a bilayer of GaSe-type In2SSe (S-In-In-Se from the bottom) midway between AbbA BccB and AbbA CaaC stacking, sites lettered from the bottom, anions in capitals; HSE06-D3(BJ) on r²SCAN+rVV10 geometries (remark: not checked against measurements; sensitive to the layer spacing, which this method didn't relax); energy difference ΔE from the AbbA BccB stacking order: 28.43 meV per unit cell
parallel bilayer of GaSe-type AlTe in AbbA AbbA stacking, registry given bottom first, anions in caps; LDA (remark: not checked against measurements); energy difference ΔE from the AbbA BccB stacking order: 71.05 meV per unit cell; vdW gap d_vdW (atomic plane to atomic plane): 4.178 angstrom
bilayer of GaSe-type GaInS2 (S-Ga-In-S from the bottom) on GaSe-type GaInS2 (S-In-Ga-S from the bottom) in AbbA AbbA stacking, registry given bottom first, anions in caps; rev-vdW-DF2 (remark: not checked against measurements); energy difference ΔE from the AbbA BccB stacking order: 75.91 meV per unit cell; vdW gap d_vdW (atomic plane to atomic plane): 3.744 angstrom
bilayer of GaSe-type GaInSe2 (Se-Ga-In-Se from the bottom) on GaSe-type GaInSe2 (Se-In-Ga-Se from the bottom) midway between AbbA BccB and AbbA CaaC stacking, registry given bottom first, anions in caps; r²SCAN+rVV10 (remark: not checked against measurements); energy difference ΔE from the AbbA BccB stacking order: 17.23 meV per unit cell; vdW gap d_vdW (atomic plane to atomic plane): 3.361 angstrom
bilayer of GaSe-type GaInS2 (S-In-Ga-S from the bottom) on GaSe midway between AbbA BccB and AbbA CaaC stacking, stacking order: bottom → top, anions: uppercase, in-plane lattices: strained to match; LDA (remark: not checked against measurements); energy difference ΔE from the AbbA BccB stacking order: 13.55 meV per unit cell; vdW gap d_vdW (atomic plane to atomic plane): 3.113 angstrom; dipole potential step (upper vacuum relative to lower vacuum): 279.9 mV
parallel bilayer of GaSe-type InTe in AbbA AbbA stacking, registry given bottom first, anions in caps; rev-vdW-DF2 (remark: not checked against measurements; sensitive to the choice of valence shells); energy difference ΔE from the AbbA BccB stacking order: 106.71 meV per unit cell; vdW gap d_vdW (atomic plane to atomic plane): 4.137 angstrom
two parallel GaS layers in AbbA AbbA registry, in-plane lattice strained -2% along both axes, site letters run upward, cations lowercase and anions uppercase; rev-vdW-DF2 (remark: not checked against measurements); energy difference ΔE from the AbbA BccB stacking order: 57.28 meV per unit cell; vdW gap d_vdW (atomic plane to atomic plane): 3.726 angstrom